When a Si atom (bonded to 4 C at 1.79 to 1.90 Å; bonded to the added C; 5.8 Å into the 4H-SiC from the interface at the Si face (0001) of 4H-SiC) at interstitial C (charge 0; spin moment 2 μB; 6.8 Å into the 4H-SiC from the interface at the Si face (0001) of 4H-SiC) in a stack of 4H-SiC with SiO$_2$ films on its polar faces is calculated with PBEsol ΔSCF on HSE06 geometries (remark: atoms' shifts narrowly missed their lab check; one small model of the interface; the mean of any spin-split line; the frozen core made Si's shifts 12% too large in test molecules), the Si 2p binding energy shift with respect to the same atom without the defect is -0.23 eV.